First-principles data

formula & system & theory & remark & C_Q(⁷¹Ga) [MHz] \\
\hline
amorphous In-Ga oxide (In:Ga = 2:1) & Ga atom (bonded to 4 O at 1.85 to 1.91 Å), defect-free, quenched sample 5 & LAK on r2SCAN geometries & such values missed their lab check; a learned potential made the glass & -16.6 \\
amorphous In-Ga oxide (In:Ga = 1:1) & Ga atom (bonded to 4 O; 3.05 Å from the defect) at interstitial H (charge -1; as a hydroxyl; nearest metals Ga at 2.4 Å, In at 2.5 Å, In at 2.6 Å, Ga at 3.1 Å and In at 3.2 Å) & LAK on r2SCAN geometries & such values missed their lab check; a learned potential made the glass; metals trap two of the electrons, and in HSE06 such forms are almost never as stable as charge +1; includes a lasting rearrangement of the glass & 19.4 \\
a-InGaZnO4 (low density, 5.24 g/cc) & Ga atom (bonded to 4 O; 3.28 Å from the defect) at an O vacancy holding one H (charge -1; as H on metal; the missing O was bonded to 1 In, 1 Ga and 1 Zn; nearest metals Ga at 1.5 Å, Zn at 1.7 Å, In at 2.3 Å, Zn at 3.0 Å and Zn at 3.3 Å) & LAK on r2SCAN geometries & such values missed their lab check; a learned potential made the glass; it may ionize in a larger cell; metals trap two of the electrons, and in HSE06 such forms are almost never as stable as charge +1; the sign means little, as η is near 1 & 10.4 \\
amorphous ternary oxide containing indium and gallium in a mole ratio of 3 to 1 & Ga atom (bonded to 5 O; to 4 O without the defect; 3.78 Å from the defect) at an O vacancy holding one H (charge +1; as H on metal; the missing O was bonded to 3 In and 1 Ga; nearest metals In at 2.0 Å, In at 2.4 Å, Ga at 2.5 Å, In at 2.6 Å and In at 2.8 Å) & LAK on r2SCAN geometries & such values missed their lab check; a learned potential made the glass; includes a lasting rearrangement of the glass & 21.3 \\